We ran TPSS on HfO$_8$TiVW in P2 (remark: doubtful: it includes the strain energy of another functional's geometry) and found that its energy of mixing ΔE$_{mix}$ (reference states: WTi$_2$VO$_8$ and WHf$_2$VO$_8$, both in space group C222) is 4.202 meV atom⁻¹.